Simulation summary

[PW91] AuCuSb (space group Pmm2): average DOS within approximately ±0.2 eV of the Fermi level = 0.363 states/eV per atom